| formula | symmetry | method | result |
|---|---|---|---|
| Ba2MgSbO6 | R-3m | r²SCAN | abs(m_spin) on O (SOC) 0.16 μB; total spin moment (SOC included) 1.00 μB per formula unit |
| Rh2WIn | P4/mmm | r²SCAN | rhodium 4d density of states at the Fermi energy per eV per rhodium atom 0.40; tungsten 5d density of states at the Fermi energy per eV per tungsten atom 0.80; indium 5s density of states at the Fermi energy per eV per indium atom 0.022; indium 5p density of states at the Fermi energy per eV per indium atom 0.15 |